Simulation summary

ordered Si0.5Ge0.25Sn0.25 [P3m1], Bi_Sn (site 2 of 2), 1 of 8 replaced
functional: optB88-vdW
substitution energy: 0.9 eV

Pb4S2SeTe [R3m], As substituting for Se, 1 in 4
functional: DFT-LDA
remark: doubtful: it includes the strain energy of another functional's geometry
substitution energy: 1.5 eV

petříčekite (CuSe2), Cd_Cu, 1 of 8 replaced
functional: PET-MAD-S 1.6 (machine-learned potential)
substitution energy: -0.5 eV

MoAs [P6_3/mmc], Sb_Mo (site 2 of 2), 1 of 16 replaced
functional: DFT (PBE)
remark: doubtful: it includes the strain energy of another functional's geometry
substitution energy: 3.5 eV

C15 ZrMo2, Hf_Zr, 1 of 8 replaced
functional: DFT (PBE)
substitution energy: -0.1 eV

V3Co [Pm-3n], Al substituting for Co, 1 in 8
functional: DFT (PBE)
substitution energy: 0.4 eV

Ti4C3N [Pm-3m], Zr_Ti (next to 4 C and 2 N), 1 of 16 replaced
functional: PET-OMat-S (machine-learned potential)
substitution energy: 0.4 eV

CuPt-ordered Ga2AsSb [R3m], Si substituting for As, 1 in 7
functional: PET-MAD-S 1.6 (machine-learned potential)
substitution energy: 0.9 eV

Li4SrSe2Br2 [P4/mmm], Sb_Se, 1 of 8 replaced
functional: DFT (PBEsol)
substitution energy: 3.3 eV

In2PAs [Pmn21], Si substituting for As, 1 in 8
functional: r2SCAN meta-GGA
remark: doubtful
substitution energy: 1.8 eV

SiC [R-3m], As_Si, 1 of 14 replaced
functional: WC
remark: doubtful: it includes the strain energy of another functional's geometry
substitution energy: 1.9 eV

fcc Ag, Li_Ag, 1 of 27 replaced
functional: WC
remark: doubtful: it includes the strain energy of another functional's geometry
substitution energy: -0.6 eV

alpha-BiFeO3, Co_Fe, 1 of 6 replaced
functional: DFT (PBE)
remark: doubtful
substitution energy: 1.2 eV

Pt8In2As [P4/mmm], Pb_In, 1 of 8 replaced
functional: PET-MAD-S 1.6 (machine-learned potential)
substitution energy: 1.4 eV

ordered Ta0.5Nb0.5Al3 [C2/m], Zn_Al (next to 8 Al, 1 Nb and 3 Ta), 1 of 18 replaced
functional: revPBE
remark: doubtful: it includes the strain energy of another functional's geometry
substitution energy: 0.3 eV

VSiC2 [R3m], Fe_V, 1 of 7 replaced
functional: DFT (PBEsol)
substitution energy: 1.0 eV